DFT results

With DFT-PBEsol, we obtain for TiFe3In2 (P4/mmm, tetragonal) (remark: doubtful) an a-axis length of 3.021 Å and a unit-cell edge length c of 9.458 Å.
Calculations on Ta6PdPt (Pm-3, cubic) with DFT-r2SCAN yield an a-axis length of 5.169 Å, a mass density of 16.68 g/cm3 and a mean nearest-neighbour (NN) spacing of 2.658 Å.
Calculations on UPt2In (I4/mmm, tetragonal) ((001) biaxial strain, ε = +1%) with DFT-PBEsol yield an a-axis length of 4.808 Å, a unit-cell edge length c of 6.669 Å, a mass density of 16.01 g/cm3, a mean nearest-neighbour (NN) spacing of 2.925 Å, a shortest U–neighbor distance in the first coordination shell of 2.925 Å and a d_max from U to its first coordination shell of 2.925 Å.
Calculations on HgGeSe (Pmn21, orthorhombic) with DFT-PBEsol yield an a-axis length of 3.743 Å, a b-axis length of 7.108 Å, a unit-cell edge length c of 5.560 Å, a mass density of 7.907 g/cm3, a mean nearest-neighbour (NN) spacing of 2.720 Å and a shortest Ge–neighbor distance in the first coordination shell of 2.591 Å.
With DFT-PBEsol, we obtain for FeCo3Pd3 (Cm, monoclinic) an a-axis length of 8.621 Å, a b-axis length of 2.641 Å, a unit-cell edge length c of 7.733 Å, a mass density of 10.44 g/cm3, a mean nearest-neighbour (NN) spacing of 2.523 Å and an angle between the a and c axes of the conventional cell of 94.56 degrees.
Calculations on CaSe2 (C2/c, monoclinic) with DFT-PBEsol yield an a-axis length of 9.288 Å, a b-axis length of 4.497 Å, a unit-cell edge length c of 8.284 Å, a mass density of 4.402 g/cm3, a mean nearest-neighbour (NN) spacing of 2.634 Å and an angle between the a and c axes of the conventional cell of 120.3 degrees.
With DFT-r2SCAN, we obtain for Ta2MoFe (Fm-3m, cubic) an a-axis length of 6.265 Å, a mass density of 13.87 g/cm3 and a mean nearest-neighbour (NN) spacing of 2.713 Å.
With rVV10, we obtain for VSn2S4Se2 (Cm, monoclinic) (nonmagnetic calculation) an a-axis length of 13.68 Å, a b-axis length of 3.664 Å, a unit-cell edge length c of 8.709 Å, a mass density of 4.482 g/cm3 and a mean nearest-neighbour (NN) spacing of 2.507 Å.
With rev-vdW-DF2, we obtain for ReSSe (P63mc, hexagonal) an a-axis length of 3.157 Å, a unit-cell edge length c of 12.87 Å, a mass density of 8.886 g/cm3 and a mean nearest-neighbour (NN) spacing of 2.448 Å.
With DFT-r2SCAN, we obtain for Mo4AlGeC2 (P-6m2, hexagonal) an a-axis length of 3.072 Å, a unit-cell edge length c of 12.99 Å, a mass density of 7.936 g/cm3, a mean nearest-neighbour (NN) spacing of 2.272 Å, a shortest Mo–neighbor distance in the first coordination shell of 2.111 Å and a d_max from Mo to its first coordination shell of 2.128 Å.
With DFT-PBEsol, we obtain for CmPd3 (Pm-3m) an a-axis length of 4.088 Å, a mass density of 13.77 g/cm3 and a mean nearest-neighbour (NN) spacing of 2.891 Å.
Calculations on Ba2Y2Sn2O (I4/mmm, tetragonal) with DFT-r2SCAN yield an a-axis length of 4.839 Å, a unit-cell edge length c of 18.25 Å, a mass density of 5.485 g/cm3 and a mean nearest-neighbour (NN) spacing of 2.861 Å.
Calculations on Rh4NiCu (P3m1, trigonal) with DFT-PBEsol yield an a-axis length of 2.651 Å, a unit-cell edge length c of 12.68 Å, a mass density of 11.49 g/cm3, a mean nearest-neighbour (NN) spacing of 2.587 Å, a shortest Ni–neighbor distance in the first coordination shell of 2.539 Å and a d_max from Ni to its first coordination shell of 2.651 Å.
With DFT-r2SCAN, we obtain for Mn4GaGe3 (R3, rhombohedral) an a-axis length of 6.749 Å, a unit-cell edge length c of 8.422 Å, a mass density of 7.607 g/cm3 and a mean nearest-neighbour (NN) spacing of 2.469 Å.
With DFT-PBEsol, we obtain for FeCo2B (Pnma, orthorhombic) ((100) biaxial strain, ε = +1%) an a-axis length of 5.126 Å, a b-axis length of 6.550 Å, a unit-cell edge length c of 4.391 Å, a mass density of 8.312 g/cm3, a mean nearest-neighbour (NN) spacing of 2.029 Å and a shortest Co–neighbor distance in the first coordination shell of 2.014 Å.
Calculations on LaMnSiN (P4/nmm) (-3.6% uniaxial strain along [001]) with DFT-PBEsol yield an a-axis length of 3.817 Å, a unit-cell edge length c of 8.252 Å, a mass density of 6.519 g/cm3, a mean nearest-neighbour (NN) spacing of 2.054 Å, a shortest Si–neighbor distance in the first coordination shell of 1.762 Å and a d_max from Si to its first coordination shell of 1.762 Å.
With DFT-PBEsol, we obtain for MnPd11 (Immm, orthorhombic) (AFM, alternating (001) planes) an a-axis length of 3.856 Å, a b-axis length of 7.737 Å, a unit-cell edge length c of 11.63 Å, a mass density of 11.72 g/cm3 and a mean nearest-neighbour (NN) spacing of 2.709 Å.
Calculations on Pd9Ni2Te (P4/mmm, tetragonal) with DFT-PBEsol yield an a-axis length of 3.897 Å, a unit-cell edge length c of 11.51 Å, a mass density of 11.43 g/cm3 and a mean nearest-neighbour (NN) spacing of 2.681 Å.
With DFT-HSE06, we obtain for ordered Ba0.25Sr0.5Ca0.25S (Cmmm, orthorhombic) ((001) biaxial strain, ε = -1%) an a-axis length of 8.478 Å, a b-axis length of 11.98 Å, a unit-cell edge length c of 4.302 Å, a mass density of 3.657 g/cm3, a mean nearest-neighbour (NN) spacing of 2.949 Å and a shortest Ba–neighbor distance in the first coordination shell of 3.104 Å.
Calculations on FeIrPt6 (I4/mmm) with DFT-PBEsol yield an a-axis length of 3.861 Å, a unit-cell edge length c of 15.60 Å, a mass density of 20.27 g/cm3, a mean nearest-neighbour (NN) spacing of 2.691 Å, a shortest Ir–neighbor distance in the first coordination shell of 2.678 Å and a d_max from Ir to its first coordination shell of 2.730 Å.
Calculations on NbV5 (Cmmm) with DFT-r2SCAN yield an a-axis length of 4.294 Å, a b-axis length of 12.99 Å, a unit-cell edge length c of 3.035 Å, a mass density of 6.821 g/cm3, a mean nearest-neighbour (NN) spacing of 2.547 Å and a shortest Nb–neighbor distance in the first coordination shell of 2.629 Å.
Calculations on BaAs2O6 (C2/c, monoclinic) (+1.5% axial strain in the [001] direction) with DFT-HSE06 yield an a-axis length of 7.426 Å, a b-axis length of 17.75 Å, a unit-cell edge length c of 5.077 Å, a mass density of 4.920 g/cm3, a mean nearest-neighbour (NN) spacing of 1.848 Å and a shortest O–neighbor distance in the first coordination shell of 1.653 Å.
Calculations on ordered Ta0.5Nb0.5As0.25P1.75 (P1, triclinic) with DFT-r2SCAN yield an a-axis length of 4.754 Å, a b-axis length of 6.608 Å, a unit-cell edge length c of 6.884 Å, a mass density of 7.131 g/cm3 and a mean nearest-neighbour (NN) spacing of 2.477 Å.
Calculations on SiCl2F3I (Cmce, orthorhombic) (under an applied pressure of 0.5 GPa) with r2SCAN+D3(BJ) yield an a-axis length of 6.385 Å, a b-axis length of 8.220 Å, a unit-cell edge length c of 23.11 Å, a mass density of 3.099 g/cm3 and a mean nearest-neighbour (NN) spacing of 1.958 Å.